Simulation summary

the study of doping limits (r2SCAN, against HSE06's band edges) gives LaAsTe in Pnma, No. 62 an E<sub>C</sub> − E<sub>F</sub> at the n-type doping limit of -0.71 eV, a p-type pinning energy relative to the VBM of -0.37 eV and a doping limit (lesser of n-type and p-type) of -0.71 eV.
the study of doping limits (r2SCAN, against HSE06's band edges) gives NbVO5 in P4/nmm an E<sub>C</sub> − E<sub>F</sub> at the n-type doping limit of -0.90 eV.
the study of doping limits (r2SCAN, against HSE06's band edges) predicts that AgCuHgSiSe<sub>4</sub> in I-4, No. 82 has an E<sub>C</sub> − E<sub>F</sub> at the n-type doping limit of 0.08 eV and a p-type pinning energy relative to the VBM of 0.47 eV.
the study of doping limits (r2SCAN, against HSE06's band edges) predicts that Li2In3SbO8 in R-3m has an E<sub>C</sub> − E<sub>F</sub> at the n-type doping limit of -0.23 eV and a p-type pinning energy relative to the VBM of 1.97 eV.
the study of doping limits (r2SCAN, against HSE06's band edges) predicts that orthorhombic perovskite PrRhO<sub>3</sub> has an E<sub>C</sub> − E<sub>F</sub> at the n-type doping limit of 0.418 eV and a p-type pinning energy relative to the VBM of -1.48 eV.
the study of doping limits (r2SCAN, against HSE06's band edges) gives BaAu<sub>2</sub>F<sub>8</sub> in I-4, No. 82 an E<sub>C</sub> − E<sub>F</sub> at the n-type doping limit of 0.49 eV, a p-type pinning energy relative to the VBM of 0.36 eV and a larger of the doping-limit offsets E<sub>C</sub> − E<sub>lim</sub>(n) and E<sub>lim</sub>(p) − E<sub>V</sub> of 0.49 eV.
the study of doping limits (r2SCAN+rVV10, against HSE06's band edges) gives TlCd(NO<sub>2</sub>)<sub>3</sub> in R3, No. 146 an E<sub>C</sub> − E<sub>F</sub> at the n-type doping limit of 1.50 eV and a p-type pinning energy relative to the VBM of 0.87 eV.
the study of doping limits (r2SCAN+rVV10, against HSE06's band edges) predicts that Zn<sub>2</sub>TeSe in R3m, No. 160 has an E<sub>C</sub> − E<sub>F</sub> at the n-type doping limit of -0.16 eV and a p-type pinning energy relative to the VBM of -0.71 eV.
the study of doping limits (r2SCAN, against HSE06's band edges) predicts that chalcopyrite AgGaS<sub>2</sub> in I-42d, No. 122 has an E<sub>C</sub> − E<sub>F</sub> at the n-type doping limit of 0.62 eV and a p-type pinning energy relative to the VBM of -0.15 eV.
the study of doping limits (r2SCAN+rVV10, against HSE06's band edges) gives Sb<sub>2</sub>TeSe<sub>2</sub> in R-3m, No. 166 an E<sub>C</sub> − E<sub>F</sub> at the n-type doping limit of 0.37 eV, a p-type pinning energy relative to the VBM of -0.16 eV and a doping limit (lesser of n-type and p-type) of -0.16 eV.
the study of doping limits (r2SCAN, against HSE06's band edges) predicts that Nd<sub>2</sub>O<sub>2</sub>S in P-3m1, No. 164 has an E<sub>C</sub> − E<sub>F</sub> at the n-type doping limit of -0.59 eV, a p-type pinning energy relative to the VBM of 0.44 eV and a doping limit (lesser of n-type and p-type) of -0.59 eV.
the study of doping limits (r2SCAN+rVV10, against HSE06's band edges) gives Ge2TeSe in Pm an E<sub>C</sub> − E<sub>F</sub> at the n-type doping limit of 0.45 eV, a p-type pinning energy relative to the VBM of -0.75 eV and a doping limit (lesser of n-type and p-type) of -0.75 eV.
the study of doping limits (r2SCAN+rVV10, against HSE06's band edges) predicts that InSiS<sub>3</sub> in P-31m, No. 162 has an E<sub>C</sub> − E<sub>F</sub> at the n-type doping limit of -0.25 eV.
the study of doping limits (r2SCAN, against HSE06's band edges) gives alpha-CuGaO<sub>2</sub> an E<sub>C</sub> − E<sub>F</sub> at the n-type doping limit of 0.636 eV and a p-type pinning energy relative to the VBM of -0.70 eV.
the study of doping limits (r2SCAN, against HSE06's band edges) gives CuGaSnS<sub>4</sub> in I-4, No. 82 an E<sub>C</sub> − E<sub>F</sub> at the n-type doping limit of 0.60 eV and a p-type pinning energy relative to the VBM of 0.54 eV.
the study of doping limits (r2SCAN+rVV10, against HSE06's band edges) gives Ag<sub>2</sub>HgGeTe<sub>2</sub>Se<sub>2</sub> in C2, No. 5 an E<sub>C</sub> − E<sub>F</sub> at the n-type doping limit of 0.029 eV.
the study of doping limits (r2SCAN, against HSE06's band edges) predicts that 8H-SiC in P63mc has an E<sub>C</sub> − E<sub>F</sub> at the n-type doping limit of -1.82 eV and a p-type pinning energy relative to the VBM of -0.64 eV.
the study of doping limits (r2SCAN, against HSE06's band edges) predicts that BaCaTi2O6 in Amm2 has an E<sub>C</sub> − E<sub>F</sub> at the n-type doping limit of -0.72 eV, a p-type pinning energy relative to the VBM of 0.83 eV and a doping limit (lesser of n-type and p-type) of -0.72 eV.
the study of doping limits (r2SCAN, against HSE06's band edges) predicts that KMgSb in P4/nmm, No. 129 has an E<sub>C</sub> − E<sub>F</sub> at the n-type doping limit of -0.12 eV and a p-type pinning energy relative to the VBM of -0.59 eV.
the study of doping limits (r2SCAN+rVV10, against HSE06's band edges) predicts that In3AsP2 in Cc has an E<sub>C</sub> − E<sub>F</sub> at the n-type doping limit of -0.93 eV and a p-type pinning energy relative to the VBM of -0.56 eV.
the study of doping limits (r2SCAN, against HSE06's band edges) gives BaRh<sub>2</sub>Si<sub>9</sub> in C2/c, No. 15 an E<sub>C</sub> − E<sub>F</sub> at the n-type doping limit of -0.70 eV and a p-type pinning energy relative to the VBM of -0.41 eV.
the study of doping limits (r2SCAN, against HSE06's band edges) predicts that olivine-type Ca<sub>2</sub>SiSe<sub>4</sub> has an E<sub>C</sub> − E<sub>F</sub> at the n-type doping limit of 0.96 eV and a p-type pinning energy relative to the VBM of 0.05 eV.
the study of doping limits (r2SCAN, against HSE06's band edges) gives AgIn<sub>2</sub>AsS<sub>2</sub> in I-4m2, No. 119 an E<sub>C</sub> − E<sub>F</sub> at the n-type doping limit of -0.66 eV, a p-type pinning energy relative to the VBM of 0.59 eV and a larger of the doping-limit offsets E<sub>C</sub> − E<sub>lim</sub>(n) and E<sub>lim</sub>(p) − E<sub>V</sub> of 0.59 eV.
the study of doping limits (r2SCAN+rVV10, against HSE06's band edges) predicts that orthorhombic GeS in Pnma has an E<sub>C</sub> − E<sub>F</sub> at the n-type doping limit of 0.65 eV and a p-type pinning energy relative to the VBM of -0.28 eV.
the study of doping limits (r2SCAN+rVV10, against HSE06's band edges) gives NaPrTe2 in Fd-3m an E<sub>C</sub> − E<sub>F</sub> at the n-type doping limit of -0.57 eV and a p-type pinning energy relative to the VBM of 0.29 eV.
the study of doping limits (r2SCAN, against HSE06's band edges) predicts that CaAg<sub>2</sub>O<sub>4</sub> in I4<sub>1</sub>/a, No. 88 has an E<sub>C</sub> − E<sub>F</sub> at the n-type doping limit of -1.22 eV and a p-type pinning energy relative to the VBM of 0.38 eV.
the study of doping limits (r2SCAN, against HSE06's band edges) predicts that stannite CuZn<sub>2</sub>InS<sub>4</sub> has an E<sub>C</sub> − E<sub>F</sub> at the n-type doping limit of 0.43 eV and a p-type pinning energy relative to the VBM of 0.43 eV.
the study of doping limits (r2SCAN+rVV10, against HSE06's band edges) predicts that MgCd<sub>3</sub>Te<sub>4</sub> in Amm2, No. 38 has an E<sub>C</sub> − E<sub>F</sub> at the n-type doping limit of -0.12 eV and a p-type pinning energy relative to the VBM of 0.01 eV.
the study of doping limits (r2SCAN+rVV10, against HSE06's band edges) gives CsHoS<sub>2</sub> in R-3m, No. 166 an E<sub>C</sub> − E<sub>F</sub> at the n-type doping limit of -0.93 eV, a p-type pinning energy relative to the VBM of -0.22 eV and a larger of the doping-limit offsets E<sub>C</sub> − E<sub>lim</sub>(n) and E<sub>lim</sub>(p) − E<sub>V</sub> of -0.22 eV.
the study of doping limits (r2SCAN, against HSE06's band edges) gives Mg<sub>4</sub>ZnO<sub>5</sub> in C2/m, No. 12 an E<sub>C</sub> − E<sub>F</sub> at the n-type doping limit of 1.34 eV and a p-type pinning energy relative to the VBM of 0.35 eV.
the study of doping limits (r2SCAN, against HSE06's band edges) predicts that Ta3N5 in Cmcm has an E<sub>C</sub> − E<sub>F</sub> at the n-type doping limit of -0.60 eV and a p-type pinning energy relative to the VBM of 1.38 eV.
the study of doping limits (r2SCAN+rVV10, against HSE06's band edges) predicts that Ba<sub>2</sub>CuScO<sub>4</sub> in P4/mmm, No. 123 has an E<sub>C</sub> − E<sub>F</sub> at the n-type doping limit of 0.834 eV and a p-type pinning energy relative to the VBM of 0.54 eV.